First-principles data

When a substitutional vanadium impurity at the Be site in wurtzite beryllium monoxide is calculated with DD-RSH-CAM (remark: a charge may not be stable; this method missed its lab check), the lowest charge state that is stable is -4 e.
We ran HSE on Ca on Ga's site in zinc-blende GaAs (F-43m) (remark: a lower state may be missing; not checked against measurements) and found that its lowest charge state that is stable is -1 e.
When a substitutional Na impurity at the Mo site in 2H-molybdenum(IV) selenide (P6₃/mmc) is calculated with DD-RSH-CAM (remark: a charge may not be stable; a further charge may be stable), the lowest charge state that is stable is -2 e.
When a substitutional Rh impurity at the Zn site in B4 zinc monoxide is calculated with r2SCAN with HSE06 band edges, the lowest charge state that is stable is 0.00 e.
We ran DD-RSH-CAM on a substitutional Ti impurity at the Al site in yttrium aluminum garnet (Y₃Al₅O₁₂) (Wyckoff 16a site, 6-fold coordinated by O, mean neighbour distance 1.92 Å) (remark: the carriers may be the host's own; a charge may not be stable; this method missed its lab check) and found that its lowest charge state that is stable is -1 e.
We ran r2SCAN with HSE06 band edges on a Mo interstitial defect in 2H-aluminium nitride (remark: a lower state may be missing; a further charge may be stable) and found that its lowest charge state that is stable is 0.00 e.
When a substitutional O atom in cubic diamond (carbon) is calculated with DD-RSH-CAM (remark: a charge may not be stable), the lowest charge state that is stable is -2 e.
We ran r2SCAN with HSE06 band edges on an As interstitial defect in ordered Hf₀.₅Zr₀.₅O₂ (Cmmm) (remark: a lower state may be missing; the carriers may be the host's own; a charge may not be stable) and found that its lowest charge state that is stable is -5 e.